First-principles data

When VC0.5 (alloy, orthorhombic, Pbcn) is measured, the band gap is 0 eV (a metal, no gap).
Task: estimate the HSE06 hybrid DFT result for CV2 (P-3m1, no. 164).
Answer: theoretical band-gap energy 0.0 eV

Task: estimate the HSEsol+SOC result for Ti2NbRh3(110) (P4/mmm, no. 123) (t_film = 8.2 Å).
Answer: theoretical band-gap energy 0.0 eV

Task: estimate the revTPSS result for SrCaHf2Sb4 (P2/m).
Answer: theoretical band-gap energy 0.0 eV

Q: What does HISS give for Zr2PtGa2(100) (P4/mbm, no. 127) (t_film = 13.0 Å)?
A: The theoretical band-gap energy is 0.0 eV.

Task: estimate the HSE06 hybrid DFT result for HgP2(100) (P43212, no. 96) (t_film = 7.9 Å).
Answer: theoretical band-gap energy 0.2 eV

Task: estimate the HSE06 hybrid DFT result for ordered MgZr0.5Ti0.5(110) (P4mm, no. 99) (t_film = 10.5 Å).
Answer: theoretical band-gap energy 0.0 eV

Q: What does HSE06 hybrid DFT give for ordered Cd0.4Zn0.6Se(11-20) (R3m, no. 160) (t_film = 8.2 Å)?
A: The theoretical band-gap energy is 2.6 eV.

Q: What does HSE06 hybrid DFT give for the (10-10) surface of ScHf2N3 (P-3m1) (8.2 Å film)?
A: The theoretical band-gap energy is 0.0 eV.

Task: estimate the HSE06 hybrid DFT result for MnCo5Ga2(100) (I4/mmm, no. 139) (t_film = 4.0 Å).
Answer: theoretical band-gap energy 0.0 eV

Experiment gives bulk KF (Fm-3m) a band gap of 11.0 eV.
Q: What does HSE06 hybrid DFT give for KF(110) (Pm-3m, no. 221) (t_film = 11.2 Å)?
A: The theoretical band-gap energy is 6.2 eV.

Task: estimate the HSE06 hybrid DFT result for LiNbFeSn (F-43m, no. 216).
Answer: theoretical band-gap energy 1.2 eV

Q: What does HSE06 hybrid DFT give for Hf3Zr3GeSi2 (P-62m)?
A: The theoretical band-gap energy is 0.0 eV.

Task: estimate the HSE06 hybrid DFT result for Co2PtSi2(100) (P4/mbm, no. 127) (t_film = 13.2 Å).
Answer: theoretical band-gap energy 0.0 eV

Q: What does r²SCAN+D3(BJ) give for a nanosheet of Mo3S2Se3Te (Cm, no. 8) (2L)?
A: The theoretical band-gap energy is 0.7 eV.

Q: What does HSE12s give for CsCu2Cl2I(100) (P21/m, no. 11) (t_film = 7.1 Å)?
A: The theoretical band-gap energy is 3.8 eV.

Q: What does HSE06+D3(BJ) give for a sheet of Ti2CF2 (P-3m1) (2 layers)?
A: The theoretical band-gap energy is 0.0 eV.